Calculated properties

compound  symmetry  method  remark  highest zone-center phonon frequency [cm⁻¹]
cubic NaAg2  Fd-3m, cubic  revPBE+D3(BJ)  without LO-TO splitting  244
rock-salt YSb  -  PBE  without LO-TO splitting  158